Computed values

With BEEF-vdW on rev-vdW-DF2 geometries, we obtain for an ordered monolayer of the amine C18H39N (R-NH2 → RNH2*, R = octadecyl) on unfunctionalized GaN(10-10) (remark: this kind of calculation missed its lab check; at one density or more, protons moved, so the layer isn't quite the equation's product) a packing density with the lowest energy per molecule among 2.43, 3.04 and 4.06 of 3.04 molecules/nm².